Calculated properties

third transition state in the aqueous cleavage of the Si-O bond of Si(CH2SiH3)(OH)2-OSiH3 (a cluster model of a low-k film or a silane's monolayer) by HF with H3O⁺, 3 further explicit waters, etchant at 1 mol/L, its parts already together, associative path; at this point: H transfer
functional: ωB97M-V/SMD//B3LYP-D4
Wiberg bond index of the Si–O bond to the leaving group: 0.46
IAO charge on the central Si atom: 1.84 e
IAO partial charge of the leaving oxygen atom: -0.94 e

second transition state in the aqueous cleavage of the Si-O bond of Si(OSiH3)2(CH3)-OSiH3 (a cluster model of a low-k organosilicate) by water (helped by ethylenediamine), 3 further explicit waters, etchant at 1 mol/L, associative path; at this point: Si-O breaks
functional: ωB97M-V/SMD//B3LYP-D4
Wiberg bond index of the Si–O bond to the leaving group: 0.20
IAO charge on the central Si atom: 1.76 e
IAO partial charge of the leaving oxygen atom: -1.02 e

fourth transition state in the aqueous cleavage of the Si-O bond of SiF3-OSi(OSiH3)3 (a cluster model of SiO2) by HF with H3O⁺, 3 further explicit waters, etchant at 1 mol/L, its parts already together, associative path; at this point: Si-O breaks
functional: ωB97M-V/SMD//B3LYP-D4
Wiberg bond index of the Si–O bond to the leaving group: 0.18
IAO charge on the central Si atom: 2.04 e
IAO partial charge of the leaving oxygen atom: -0.85 e

first intermediate in the aqueous cleavage of the Si-O bond of Si(OH)2F-OH by H3PO4, 3 further explicit waters, etchant at 1 mol/L, associative path; at this point: adduct
functional: ωB97M-V/SMD//B3LYP-D4
Wiberg bond index of the Si–O bond to the leaving group: 0.67
IAO charge on the central Si atom: 1.93 e
IAO partial charge of the leaving oxygen atom: -0.88 e

first transition state in the aqueous cleavage of the Si-O bond of Si(OH)2F-OSiH3 (a cluster model of SiO2) by HF with acetic acid, 3 further explicit waters, etchant at 1 mol/L, its parts already together, associative path; at this point: Si-F forms
functional: ωB97M-V/SMD//B3LYP-D4
Wiberg bond index of the Si–O bond to the leaving group: 0.75
IAO charge on the central Si atom: 1.97 e
IAO partial charge of the leaving oxygen atom: -1.01 e
WBI of the forming Si–F bond: 0.14

TS3 for Si–O bond cleavage in SiF3-OSi(OH)3 (SiO2 cluster model) by aqueous HF2⁻, 3 further explicit waters, etchant at 1 mol/L, associative path; at this point: H transfer
functional: ωB97M-V/SMD//B3LYP-D4
Wiberg bond index of the Si–O bond to the leaving group: 0.42
IAO charge on the central Si atom: 2.00 e
IAO partial charge of the leaving oxygen atom: -0.92 e

third transition state in the aqueous cleavage of the Si-O bond of Si(OH)3-OSi(OH)3 (a cluster model of SiO2) by water (helped by H2SO4), 3 further explicit waters, etchant at 1 mol/L, its parts already together, associative path; at this point: Si-O breaks and H transfer
functional: ωB97M-V/SMD//B3LYP-D4
Wiberg bond index of the Si–O bond to the leaving group: 0.21
IAO charge on the central Si atom: 1.91 e
IAO partial charge of the leaving oxygen atom: -0.87 e

first transition state in the aqueous cleavage of the Si-O bond of Si(OH)2(O⁻)-OSiH3 (a cluster model of SiO2 in an alkali) by HF2⁻, 3 further explicit waters, etchant at 1 mol/L, associative path; at this point: Si-F forms
functional: ωB97M-V/SMD//B3LYP-D4
remark: continuum solvation is poor at so high a charge
Wiberg bond index of the Si–O bond to the leaving group: 0.63
IAO charge on the central Si atom: 1.90 e
IAO partial charge of the leaving oxygen atom: -1.04 e
WBI of the forming Si–F bond: 0.22